First-principles data

Q: What does r²SCAN give for a mercury dopant on a cadmium site in zinc-blende CdTe (q = 0) (remark: such values missed their lab check, which had only other elements)?
A: The initial-state Te 3d core-level binding-energy shift relative to the perfect crystal, averaged over 4 atoms 2.8 Å from the defect center is 0.08 eV, the initial-state Cd 3d core-level binding-energy shift relative to the perfect crystal, averaged over 11 atoms 4.6 Å from the defect center is 0.00 eV and the ΔE_B(Te 3d) w.r.t. perfect bulk (initial-state approx., 1 atom, 5.4 Å from defect center) is 0.00 eV.